Simulation summary

With r2SCAN on r2SCAN+rVV10 geometries, we obtain for a surface Ir atom (bonded to H and 9 Ir, and to Al of the adsorbate; 0.1 Å above the adsorbate-free surface's top heavy atom) beside reacted AlHMe2 (split into CH3Al (on Ir), H (on Ir) and CH3 (on Ir)) on clean Ir(111) (0.98 nm⁻² coverage) (remark: other products may be lower) a ground-state Bader charge of Ir of -0.28 e and a Bader charge on core-ionised Ir, counting the hole's positive charge of -0.41 e.